Crystal; Space group; System; Theory; Remark; Result
MoC; P-6m2; vacancy-mediated migration of Y, on Mo's site, paired with a vacancy of Mo; r2SCAN; -; "QTAIM (Bader) net atomic charge of Y at the saddle point 1.67 e; transition-state yttrium magnetic moment 0 μB; relaxation volume at the saddle point 9.0 Å^3; shortest Y-C interatomic distance at the saddle point 2.28 angstrom; shortest Y-Mo interatomic distance at the saddle point 2.86 angstrom"
MoN; Pnma; Y migration by the vacancy mechanism, on Mo's site, paired with a vacancy of Mo, axes b < c < a; r2SCAN; a structure wasn't relaxed in its final electronic state; "QTAIM (Bader) net atomic charge of Y at the saddle point 1.87 e; transition-state yttrium magnetic moment 0.03 μB; relaxation volume at the saddle point 6.8 Å^3; shortest Y-N interatomic distance at the saddle point 2.24 angstrom; shortest Y-Mo interatomic distance at the saddle point 2.82 angstrom"
AlN; -; Y on the Al site paired with a vacant Al site, charge -3, atom: Y with 5 N at 2.08 to 2.48 Å, part of the defect; r2SCAN; -; QTAIM atomic charge of Y in the ground state 1.98 e
AlIr; Pm-3m; Y on the Ir site; r2SCAN; -; "Y Bader charge 1.39 e; local magnetic moment on Y 0 μB; relaxation volume 14.9 Å^3; shortest Y-Al interatomic distance 2.75 angstrom; shortest Y-Ir interatomic distance 2.96 angstrom"
cubic Y2O3; Ia-3; Zr on Y's site next to interstitial O, charge +1, on the Y site with 6 O at 2.25 to 2.33 Å, atom: Y with 7 O at 2.24 to 2.50 Å, 2.4 Å from the defect; r2SCAN; -; "QTAIM atomic charge of Y in the ground state 2.22 e; Y Bader charge variation ΔQ with respect to the perfect lattice 0.02 e"
MoP; P-6m2; vacancy-mediated migration of Y, on Mo's site, paired with a vacancy of Mo; r2SCAN; a structure wasn't relaxed in its final electronic state; "Bader charge on Y in the most stable configuration 1.59 e; magnetic moment of Y in the lowest-energy state 0 μB; defect relaxation volume in the ground state 10.7 Å^3; d_min(Y-P) in the lowest-energy configuration 2.60 angstrom; d_min(Y-Mo) in the lowest-energy configuration 3.21 angstrom"